Q: What does AM05 give for calcium pentafluoroaluminate (Immm) (remark: doubtful: it includes the strain energy of another functional's geometry)?
A: The enthalpy of formation is -3.71 eV/atom.

Task: estimate the PBEsol result for CaScZn2Ge2 (P-3m1).
Answer: enthalpy of formation -0.55 eV/atom